Computed values

[r2SCAN+rVV10] clean TiN(100), surface Ti atom (bonded to 5 N, and to Zn of the adsorbate; 0.1 Å below the adsorbate-free surface's top heavy atom) beside the adsorbed product of the step ZnEt* → Zn* + Et* (earlier: ZnEt2 dissociates at its bond to Et), coverage = 0.86/nm2 (remark: the product may have lower forms): length of the shortest titanium–nitrogen bond = 2.03 Å, largest bond length d(Ti–N) = 2.13 Å, Ti(surface)-Zn(adsorbate) bond distance = 2.83 Å